{"formula": "Ag₃PdSc₄", "sg": "P4/mmm", "case": "(110) surface plane, 4.7 Å slab", "xc": "HSE03", "work function [eV]": 3.50}
{"formula": "PdIrLa₂", "sg": "Fm-3m", "case": "(110) surface plane, 7.6 Å slab", "xc": "r²SCAN+SOC", "work function [eV]": 2.97}
{"formula": "RhLaSi", "sg": "P2₁3", "case": "(001) surface plane, 9.5 Å slab", "xc": "HSE06 hybrid DFT", "work function [eV]": 3.13}
{"formula": "Bi₂SnZr₆", "sg": "P-62m", "case": "(10-10) surface plane, 6.7 Å slab", "xc": "HSE06 hybrid DFT", "work function [eV]": 3.73}